| formula | system | theory | remark | IR intensity per cell with the field normal to the surface [km/mol] |
|---|---|---|---|---|
| Q³ α-cristobalite SiO2(101) surface (4.9 SiOH nm⁻²) | band of the C-H stretch of CH bonded to two C and Hf (4 modes per cell) at the reacting site after the step O-H* + Hf(MeCp)2Me(OMe) → O-Hf(MeCp)Me(OMe)* + MeCpH, simulation cell of 1.6 nm² | r2SCAN+rVV10 | not checked against measurements; the product may have lower forms | 3.7 |
| Si(110) covered with hydrogen except at the reacting site | band of the Sn-H stretch of SnH3 bonded to Si (one mode per cell) at the reacting site after the step SnH4(g) → SnH3* + H* (at two bonded surface atoms (bare Si and bare Si)), simulation cell of 1.3 nm² | rev-vdW-DF2 | not checked against measurements; the product may have lower forms | 0.2 |